DFT results

r²SCAN+rVV10 predicts that MgHg2Te3 in P-3m1 has an average volume per atom of 27.4 Å³/atom.
LDA gives IrMn in P4/mmm a density of states within about 0.4 eV of the Fermi energy of 1.023 states/eV per atom and a maximum site-projected spin moment of 1.425 μ_B.
GGA-PBEsol predicts that HfNi4Zn2Ge in P4/mmm has an average volume per atom of 12.6 Å³/atom.
PET-OMAD-S (machine-learned potential) predicts that Zr4CdC3 in P63/mmc has an average volume per atom of 15.4 Å³/atom.
MACE-MPA-0 (machine-learned potential) gives Ca4Bi4O8IBr3 in Cm (-1.5% biaxial strain in the (010) plane, other dimensions held) an energy relative to the unstrained structure of 3.397 meV per atom and an average of the two in-plane principal stresses (tension taken as positive) of -1.765 GPa.
r²SCAN-L predicts that Pt6CdAl in P4/mmm has a formation energy from the elements of -0.43 eV per atom.
MACE-MPA-0 (machine-learned potential) predicts that Cu2CoAl4 in P4/mmm has a formation energy from the elements of -0.28 eV per atom.
r²SCAN gives PbCdSTe in R3m ((0001) biaxial strain, ε = +3%) an energy relative to the unstrained structure of 12.16 meV per atom and an average of the two in-plane principal stresses (tension taken as positive) of 2.394 GPa.
r²SCAN predicts that CoPt3Ti3Al in C222 has a density of states within about 0.2 eV of the Fermi energy of 0.652 states/eV per atom.
r²SCAN+D3(BJ) predicts that C9H5F3MoO3 in P1 (2 GPa) has a lowest q = 0 optical phonon frequency ν_opt (minus sign if imaginary) of 53.95 cm-1.
HSE predicts that Ca3Ga2O6 in I4/mmm (under uniaxial strain of +2% in the [100] direction) has a reflectivity at 589 nm of 9.328 %, a 589 nm refractive index of 1.879, an imaginary part of the refractive index at 589 nm of 0.000, a 193 nm refractive index of 2.175 and an imaginary part of the refractive index at 193 nm of 0.236.
HSE predicts that ZrNb3Co in R3m has a density of states within about 0.2 eV of the Fermi energy of 0.522 states/eV per atom.